DFT results

1. Pb$_5$S$_3$Te$_2$ in I$\bar{4}$m2: LAK harmonic mean of the directional hole effective masses 0.390 m0
2. TlGa$_3$O$_4$Cl$_4$ in Fmm2: rVV10 harmonic mean of the directional hole effective masses 1.950 m0, highest Gamma-point phonon wavenumber of the calculated cell 672.1 cm^-1
3. SrInClBr$_2$ in P2$_1$/m: r2SCAN meta-GGA (remark: doubtful: two programs disagree under PBEsol) harmonic mean of the directional hole effective masses 4.849 m0
4. ScInAl2N4 in C2/m: r2SCAN meta-GGA (remark: doubtful) harmonic mean of the directional hole effective masses 0.571 m0
5. Fr$_2$MnCl$_6$ in Fm$\bar{3}$m: HISS (remark: doubtful) harmonic mean of the directional hole effective masses 3.096 m0
6. Sc$_2$Te$_3$ in R$\bar{3}$c: r2SCAN meta-GGA harmonic mean of the directional hole effective masses 0.189 m0, Hill shear modulus 26.09 GPa, Hill-averaged Young's modulus 67.01 GPa, elastic stiffness constant C$_{11}$ 79.86 GPa, elastic stiffness constant C$_{12}$ 32.46 GPa
7. Nb$_3$VO$_{10}$ in Pm: rVV10 harmonic mean of the directional hole effective masses 2.181 m0, highest Gamma-point phonon wavenumber of the calculated cell 941.0 cm^-1
8. AgMn$_2$TlTe$_4$ in I$\bar{4}$2m: DFT (PBEsol) harmonic mean of the directional hole effective masses 1.264 m0, Hill shear modulus 11.19 GPa, Hill-averaged Young's modulus 30.77 GPa, highest spin moment of any atom 4.040 μ_B, Hill-averaged Poisson ratio 0.375
9. Y$_2$AgAuS$_4$ in Pm: HISS harmonic mean of the directional hole effective masses 0.524 m0, highest Gamma-point phonon wavenumber of the calculated cell 342.1 cm^-1
10. Cd3BeS2Se2 in R3m: r2SCAN meta-GGA harmonic mean of the directional hole effective masses 0.397 m0
11. PbSiS2Se2 in C2: DFT (PBEsol) (remark: doubtful: the gap is so narrow that the bands may be inverted) harmonic mean of the directional hole effective masses 0.386 m0
12. BaGe$_2$O$_3$ in Imma: LAK harmonic mean of the directional hole effective masses 0.513 m0
13. Mg$_3$PBr$_3$ in Pm$\bar{3}$m: DFT (PBEsol) harmonic mean of the directional hole effective masses 0.536 m0, Hill shear modulus 33.29 GPa, Hill-averaged Young's modulus 81.88 GPa, elastic stiffness constant C$_{11}$ 101.0 GPa, elastic stiffness constant C$_{12}$ 25.27 GPa
14. SrBiSbSnO$_6$ in R3: DFT-LDA harmonic mean of the directional hole effective masses 3.353 m0
15. CsNbO$_3$ in R3m: TASK (remark: doubtful) harmonic mean of the directional hole effective masses 2.709 m0
16. Mg2Cd2Zn2Te5Se in C2: r2SCAN meta-GGA harmonic mean of the directional hole effective masses 0.325 m0, highest Gamma-point phonon wavenumber of the calculated cell 281.9 cm^-1, mixing enthalpy with respect to Imm2 MgCdZnSe$_3$ and Imm2 MgCdZnTe$_3$ 4.204 meV atom⁻¹